First-principles data

r2SCANh run on NaTaNb2O5F6 [C2/c, #15] finished: mean atomic volume = 15.2 Å³/atom
r2SCAN+U run on ZnFeO2 [Fdd2, #43] finished: mean atomic volume = 12.1 Å³/atom